Calculated properties

At the ωB97M-V//r²SCAN+rVV10 level, the reaction ZrCl* + F* + SiCl4(g) → ZrCl2* + SiFCl3(g) at a top Zr atom (originally bonded to 6 F) on amorphous-state ZrF<sub>4</sub> (surface area of 1.39 nm² per cell) (remark: not checked against measurements; a state may be metastable; one site of one small amorphous model) shows a reaction energy of the ligand uptake step of 0.10 eV.
According to RPBE//r²SCAN+rVV10, the reaction Al(OCH3)2* + F* + Si(CH3)3(OCH3)(g) → Al(OCH3)3* + SiF(CH3)3(g) at a top Al atom (originally bonded to 3 F and 3 O) on fluorinated α-Al2O3(0001), with 10.2 F per nm² (in a rebuilt form of the surface, 1.37 nm² cell) (remark: not checked against measurements; the starting site has a lower form; the surface has many rebuilt forms, and lower ones may exist) has a reaction energy of the ligand uptake step of -0.25 eV.
According to r²SCAN+rVV10, the reaction Hf(NH3)* + NH3(g) → Hf(NH3)2* at a top Hf atom (originally bonded to 4 O and 3 Cl) on surface-chlorinated monoclinic HfO<sub>2</sub>(-111) (Cl coverage: 9.2 atoms/nm²) (surface area of 1.31 nm² per cell) (remark: not checked against measurements; includes the strain of a crowded layer; may include a rearrangement of the surface) has a reaction energy of the ligand uptake step of -0.91 eV.
According to ωB97M-V//r²SCAN+rVV10, the reaction Co(NMe3)* + NMe3(g) → Co(NMe3)2* at a top Co atom (originally bonded to 5 Cl) on CoCl<sub>2</sub> (10-14) surface (surface area of 1.49 nm² per cell) (remark: not checked against measurements) has a reaction energy of the ligand uptake step of -0.30 eV.